Computed values

crystal & space group & case & functional & remark & density of states within about 0.4 eV of the Fermi level [states/eV per atom] \\
\hline
V5As3 & C2/c, monoclinic & arsenic-site silicon (Si(As)) (next to 2 As and 8 V), 1 of 12 replaced & HSE06 hybrid DFT & doubtful: the average over energy may be far from the value at the Fermi level itself, and can even change the other way & 0.405 \\